Simulation summary

compound & symmetry & theory & bulk modulus B$_{0}$ [GPa] \\
\hline
ScAsTe & Pnma & r2SCAN+rVV10 & 77 \\
Nb$_{12}$TlTe$_{16}$ & P$\bar{3}$ & r2SCAN+rVV10 & 69 \\
Ga$_{4}$Rh$_{5}$Fe & P4/mmm & r2SCAN meta-GGA & 212 \\
HfS & P4/nmm & r2SCAN meta-GGA & 132 \\
Hf$_{3}$Sc$_{5}$N$_{8}$ & R$\bar{3}$m & DFT (PBEsol) & 238 \\
Sc3Rh2Ga9 & Immm & r2SCAN meta-GGA & 116 \\
Sn$_{2}$Li$_{2}$Se$_{3}$ & C2/m & r2SCAN+rVV10 & 26 \\
HgY$_{3}$Se$_{2}$ & P$\bar{3}$m1 & r2SCAN+rVV10 & 77 \\
Al$_{2}$Co$_{3}$Fe & P$\bar{3}$m1 & r2SCAN meta-GGA & 194 \\
Hf$_{3}$Se & Cmcm & r2SCAN+rVV10 & 132 \\
Y3BiO7 & Cmcm & r2SCAN meta-GGA & 157 \\
Ti7Bi & I4/mmm & r2SCAN+rVV10 & 110 \\
OsRu & P$\bar{6}$m2 & r2SCAN meta-GGA & 386 \\
AlCd$_{3}$Ag$_{4}$ & P4/mmm & r2SCAN meta-GGA & 91 \\
ReTa$_{5}$ & P4/mmm & r2SCAN+rVV10 & 234 \\
olivine-type Ca$_{2}$GeO$_{4}$ & - & r2SCAN meta-GGA & 93 \\